r²SCAN predicts that BaCaGa4O8 in Imm2 has a dE_g/dT due to thermal expansion at 300 K of -0.04 meV/K, an implicit (lattice dilation) part of the zero-point bandgap correction of -17 meV and a thermal expansion contribution to the band gap renormalization at 300 K (including zero-point expansion) of -24 meV.